formula & symmetry & functional & remark & average volume per atom [Å³/atom] \\
\hline
PdAuIn₂ & P4/mmm & SevenNet-l3i5 (machine-learned potential) & doubtful: it relaxed to a cell whose proportions differ from the given one's by over 8% & 19.4 \\